First-principles data

RuCp2 adsorbed on α-quartz SiO2(10-10) with 7.6 vicinal silanols per nm², associative (non-dissociative) adsorption at 0.76 nm⁻² by r²SCAN+rVV10 (remark: this method missed its lab check) -> ΔE_ads (negative means binding) -0.62 eV
SiH2Cl2 adsorbed on the silicon-terminated (112) face of tetragonal WSi2 already covered with 12.9 oxygen atoms per square nanometer, slab cell with a surface area of 1.24 nm² by r²SCAN+rVV10//rev-vdW-DF2 (remark: the same calculation in rev-vdW-DF2 missed its lab check on clean surfaces; the surface itself rearranges; may include a further rebuilding of the surface) -> binding energy to the surface (negative if bound) -0.54 eV, ΔE_ads relative to the clean surface (positive = weaker adsorption) -0.15 eV
hexafluorobutadiene adsorbed on fluorinated rutile SnO2(110), with 4.7 terminal F and 4.7 bridging F per nm², coverage 0.78 per nm², intact by rev-vdW-DF2//r²SCAN+rVV10 (remark: not checked against measurements; the gap nearly closes, so it's sensitive to the cell and method; depends on the slab's thickness) -> ΔE_ads (negative means binding) -0.81 eV
SiH3CH3 adsorbed on Si-terminated IrSi(011) (axes b < a < c) precovered with 7.6 Si per nm², 1.57 nm² cell by optB88-vdW//rev-vdW-DF2 (remark: the same calculation in rev-vdW-DF2 missed its lab check on clean surfaces) -> binding energy to the surface (negative if bound) -0.45 eV
Al(CH3)3 adsorbed on Al/Sc-terminated Al3Sc(111) precovered with 2.5 (MeCp) per nm², slab cell with a surface area of 2.03 nm² by r²SCAN+rVV10//rev-vdW-DF2 (remark: the same calculation in rev-vdW-DF2 missed its lab check on clean surfaces; the surface itself rearranges; may include a further rebuilding of the surface) -> binding energy to the surface (negative if bound) -0.70 eV
RhH(CO)4 adsorbed on Rh(111) with a precoverage of 6.0 NH nm⁻², slab cell with a surface area of 1.01 nm² by rev-vdW-DF2 (remark: this method missed its lab check on clean surfaces; a bond is so stretched that an adsorbate may be little more than its pieces; the layer rearranges into a higher form than its reference, and a lower one may exist; an adsorbed state may be short-lived; it may split as it lands) -> binding energy to the surface (negative if bound) -2.93 eV, ΔE_ads relative to the clean surface (positive = weaker adsorption) 0.81 eV
HfCp2Cl2 adsorbed on hydroxylated monoclinic ZrO2(-111), with 4.5 bridging OH per nm², associative (non-dissociative) adsorption at 0.75 nm⁻² by HSE06-D3//r²SCAN+rVV10 (remark: not checked against measurements; partly dissociated, with a bond stretched by over 18%; at best metastable, as a reacted form is lower in r2SCAN+rVV10; a bond of the surface opens) -> ΔE_ads (negative means binding) -2.16 eV
Pt(MeCp)Me3 adsorbed on Si(111), with one CH3 on each top Si atom, associative (non-dissociative) adsorption at 0.87 nm⁻² by HSE06-D3//r²SCAN+rVV10 (remark: not checked against measurements) -> ΔE_ads (negative means binding) -0.51 eV
MoBr4 adsorbed on Si-terminated Mo5Si3(110) by r²SCAN+rVV10//rev-vdW-DF2 (remark: the same calculation in rev-vdW-DF2 missed its lab check; some starts fell apart, so it may be short-lived) -> binding energy to the surface (negative if bound) -3.04 eV, formation energy relative to Mo(s), HBr(g) and H2(g) -4.26 eV
AlF3 adsorbed on Al-terminated NiAl(100) by r²SCAN+rVV10//rev-vdW-DF2 (remark: the same calculation in rev-vdW-DF2 missed its lab check) -> binding energy to the surface (negative if bound) -3.11 eV, formation energy relative to Al(s), HF(g) and H2(g) -6.90 eV
SiH2I2 adsorbed on Si-terminated MnP-type RhSi(011) (axes b < a < c) precovered with 15.2 F per nm², 1.58 nm² cell by r²SCAN+rVV10//rev-vdW-DF2 (remark: the same calculation in rev-vdW-DF2 missed its lab check on clean surfaces; the surface itself rearranges; the layer rearranges into a lower form than its reference; an adsorbed state may be short-lived; the layer has a lower arrangement that the search missed; may include a further rebuilding of the surface; the layer is metastable) -> binding energy to the surface (negative if bound) -0.41 eV
EtOH adsorbed on bare rutile GeO2(110), coverage 0.93 per nm², intact by r²SCAN+rVV10 (remark: depends on the slab's thickness) -> ΔE_ads (negative means binding) -1.86 eV